First-principles data

KPd2O3 (space group R-3m) / r²SCAN / LTC in the direction of easiest heat flow at room temperature from the phonon Boltzmann equation at the r2SCAN level: 11.20 W/(m·K)
B2S2O9 (space group C2) / r2SCAN+rVV10 / LTC in the direction of easiest heat flow at room temperature from the phonon Boltzmann equation at the r2SCAN level: 16.82 W/(m·K)
AgZn2AlO4 (space group I-42m) / r²SCAN / LTC in the direction of easiest heat flow at room temperature from the phonon Boltzmann equation at the r2SCAN level: 4.56 W/(m·K)
Hg3BeS4 (space group I-42m) / r²SCAN / LTC in the direction of easiest heat flow at room temperature from the phonon Boltzmann equation at the r2SCAN level: 0.65 W/(m·K)
ZrVO4 (space group C2/c), temperature: 300 / r²SCAN (remark: without scattering by spins) / LTC in the direction of easiest heat flow at room temperature from the phonon Boltzmann equation at the r2SCAN level: 9.51 W/(m·K) / isotropic average of the lattice thermal conductivity tensor at room temperature without isotopic disorder (phonon Boltzmann equation, r2SCAN meta-GGA): 8.24 W/(m·K) / r2SCAN-BTE κ_l ∥ a at room temperature: 8.52 W/(m·K) / BTE-calculated b-direction phonon thermal conductivity κ_ph at room temperature in r2SCAN: 6.62 W/(m·K) / lattice thermal conductivity κ_L in the c direction at room temperature from the phonon BTE with the r2SCAN functional: 9.46 W/(m·K)
ilmenite-type LiAsO3 (space group R-3) / r²SCAN / LTC in the direction of easiest heat flow at room temperature from the phonon Boltzmann equation at the r2SCAN level: 28.57 W/(m·K) / r2SCAN gain in phonon thermal conductivity at room temperature with all elements monoisotopic: 0.5 %
CuCd2InS4 (space group I-42m) / r²SCAN / LTC in the direction of easiest heat flow at room temperature from the phonon Boltzmann equation at the r2SCAN level: 8.00 W/(m·K) / r2SCAN gain in phonon thermal conductivity at room temperature with all elements monoisotopic: 1.4 %
Ti3WN6 (space group Cmc21) / r²SCAN / LTC in the direction of easiest heat flow at room temperature from the phonon Boltzmann equation at the r2SCAN level: 6.54 W/(m·K)
Ba2YGaTe5 (space group Cmc21) / r2SCAN+rVV10 / LTC in the direction of easiest heat flow at room temperature from the phonon Boltzmann equation at the r2SCAN level: 2.59 W/(m·K)
chalcopyrite MgGeAs2 / r2SCAN+rVV10 / LTC in the direction of easiest heat flow at room temperature from the phonon Boltzmann equation at the r2SCAN level: 15.96 W/(m·K) / isotope effect P = κ_pure/κ_nat − 1 on the lattice thermal conductivity at room temperature in vdW-corrected r2SCAN: 2.16 %
InAlO3 (space group R-3), temperature: 300, grain: 20 / r²SCAN / LTC in the direction of easiest heat flow at room temperature from the phonon Boltzmann equation at the r2SCAN level: 14.47 W/(m·K) / isotropic average of the lattice thermal conductivity tensor at room temperature without isotopic disorder (phonon Boltzmann equation, r2SCAN meta-GGA): 13.35 W/(m·K) / 4ph scattering rate Γ_4ph normalised by the total rate for heat-carrying modes at room temperature (BTE with r2SCAN force constants): 3.3 % / phonon mean free path at 50% cumulative lattice thermal conductivity at room temperature (BTE, r2SCAN): 97.4 nm / r2SCAN-BTE κ_l ∥ a at room temperature: 12.77 W/(m·K) / BTE-calculated b-direction phonon thermal conductivity κ_ph at room temperature in r2SCAN: 12.77 W/(m·K)
Zn2Si2SbAs3 (space group C2) / r²SCAN / LTC in the direction of easiest heat flow at room temperature from the phonon Boltzmann equation at the r2SCAN level: 17.41 W/(m·K)
wurtzite-derived Zn2PN3 / r²SCAN / LTC in the direction of easiest heat flow at room temperature from the phonon Boltzmann equation at the r2SCAN level: 33.73 W/(m·K)
Cu2CdSnSe2S2 (space group C2) / r²SCAN / LTC in the direction of easiest heat flow at room temperature from the phonon Boltzmann equation at the r2SCAN level: 4.58 W/(m·K)
CuAlTeS (space group Cc) / r2SCAN+rVV10 / LTC in the direction of easiest heat flow at room temperature from the phonon Boltzmann equation at the r2SCAN level: 8.68 W/(m·K)
chalcopyrite-type ZnSiP2 / r²SCAN / LTC in the direction of easiest heat flow at room temperature from the phonon Boltzmann equation at the r2SCAN level: 27.85 W/(m·K)
Ba2ZnO3 (space group C2/c) / r²SCAN / LTC in the direction of easiest heat flow at room temperature from the phonon Boltzmann equation at the r2SCAN level: 2.20 W/(m·K)
Y3CuSnSe7 (space group P63) / r2SCAN+rVV10 / LTC in the direction of easiest heat flow at room temperature from the phonon Boltzmann equation at the r2SCAN level: 0.91 W/(m·K)
Li3AuS2 (space group Ibam), temperature: 300 / r²SCAN / LTC in the direction of easiest heat flow at room temperature from the phonon Boltzmann equation at the r2SCAN level: 3.75 W/(m·K) / isotropic average of the lattice thermal conductivity tensor at room temperature without isotopic disorder (phonon Boltzmann equation, r2SCAN meta-GGA): 3.24 W/(m·K) / 4ph scattering rate Γ_4ph normalised by the total rate for heat-carrying modes at room temperature (BTE with r2SCAN force constants): 11.9 % / phonon mean free path at 50% cumulative lattice thermal conductivity at room temperature (BTE, r2SCAN): 54.6 nm / r2SCAN-BTE κ_l ∥ a at room temperature: 3.12 W/(m·K) / BTE-calculated b-direction phonon thermal conductivity κ_ph at room temperature in r2SCAN: 2.78 W/(m·K)
AgMgGaTe3 (space group C2221), temperature: 300 / r2SCAN+rVV10 / LTC in the direction of easiest heat flow at room temperature from the phonon Boltzmann equation at the r2SCAN level: 1.94 W/(m·K) / isotropic average of the lattice thermal conductivity tensor at room temperature without isotopic disorder (phonon Boltzmann equation, r2SCAN meta-GGA): 1.73 W/(m·K) / 4ph scattering rate Γ_4ph normalised by the total rate for heat-carrying modes at room temperature (BTE with r2SCAN force constants): 22.3 % / phonon mean free path at 50% cumulative lattice thermal conductivity at room temperature (BTE, r2SCAN): 66.5 nm / r2SCAN-BTE κ_l ∥ a at room temperature: 1.83 W/(m·K) / BTE-calculated b-direction phonon thermal conductivity κ_ph at room temperature in r2SCAN: 1.38 W/(m·K)
KTaWO6 (space group Ima2) / r²SCAN / LTC in the direction of easiest heat flow at room temperature from the phonon Boltzmann equation at the r2SCAN level: 1.86 W/(m·K)
MgCdZn2Te4 (space group I-4), temperature: 300 / r²SCAN / LTC in the direction of easiest heat flow at room temperature from the phonon Boltzmann equation at the r2SCAN level: 7.23 W/(m·K) / isotropic average of the lattice thermal conductivity tensor at room temperature without isotopic disorder (phonon Boltzmann equation, r2SCAN meta-GGA): 7.27 W/(m·K) / 4ph scattering rate Γ_4ph normalised by the total rate for heat-carrying modes at room temperature (BTE with r2SCAN force constants): 18.0 % / phonon mean free path at 50% cumulative lattice thermal conductivity at room temperature (BTE, r2SCAN): 202.5 nm / r2SCAN-BTE κ_l ∥ a at room temperature: 7.23 W/(m·K) / BTE-calculated b-direction phonon thermal conductivity κ_ph at room temperature in r2SCAN: 7.23 W/(m·K)
Zr3MoN6 (space group Cmc21) / r²SCAN / LTC in the direction of easiest heat flow at room temperature from the phonon Boltzmann equation at the r2SCAN level: 7.83 W/(m·K)
GaAlTe3 (space group Cc) / r²SCAN / LTC in the direction of easiest heat flow at room temperature from the phonon Boltzmann equation at the r2SCAN level: 4.95 W/(m·K) / r2SCAN gain in phonon thermal conductivity at room temperature with all elements monoisotopic: 1.93 %